DFT results

DFT (r2SCAN) gives Pd8Pt2Te in C2/m an EFG tensor eigenvalue Vzz for Te of 1.53 ×10²¹ V/m² and an asymmetry parameter of the electric field gradient at Te of 0.54. DFT (r2SCAN) gives erbium trialuminide in Pm-3m an EFG tensor eigenvalue Vzz for Er of 0.00 ×10²¹ V/m², an EFG tensor eigenvalue Vzz for Al of 2.10 ×10²¹ V/m², an asymmetry parameter of the electric field gradient at Al of 0.00, an Al quadrupolar coupling magnitude of 7.44 MHz and a highest ν_NQR(Al) of 2.23 MHz. DFT (r2SCAN) predicts that Cr4Pt5Rh4 in I4/m has an EFG tensor eigenvalue Vzz for Cr of 0.59 ×10²¹ V/m², an asymmetry parameter of the electric field gradient at Cr of 0.91, a Cr quadrupolar coupling magnitude of 2.16 MHz, a highest ν_NQR(Cr) of 1.22 MHz, an EFG tensor eigenvalue Vzz for Rh of 2.00 ×10²¹ V/m² and an asymmetry parameter of the electric field gradient at Rh of 0.15. r2SCAN+rVV10 predicts that AgPdSb6 in C2/m has an EFG tensor eigenvalue Vzz for Pd of 0.63 ×10²¹ V/m², an asymmetry parameter of the electric field gradient at Pd of 0.69, a Pd quadrupolar coupling magnitude of 10.0 MHz, a highest ν_NQR(Pd) of 2.78 MHz, an EFG tensor eigenvalue Vzz for Ag of 2.56 ×10²¹ V/m² and an asymmetry parameter of the electric field gradient at Ag of 0.22.